Calculated properties

When a V atom (in ClH2NOV; bonded to O, N and Cl, and to O of the surface) of the adsorbed product of the step O-VOCl2* + NH3 → O-VOCl(NH2)* + HCl (earlier: VOCl3 binds at O-H and loses Cl as HCl) on α-cristobalite SiO2(101) with 4.9 single silanols per nm² (coverage 0.61 per nm²) is calculated with r²SCAN ΔSCF on r²SCAN+rVV10 geometries (remark: its lab check passed, but had no case like this; its calibration, in a metal, may not carry over; the product may have lower forms; less sure, as electrons probably drifted into a level that the hole pulls down; less sure for a transition metal in a compound), the V 2p3/2 core ionization energy (relative to the vacuum level of the surface with no adsorbate, calibrated using one experimental peak) is 523.20 eV.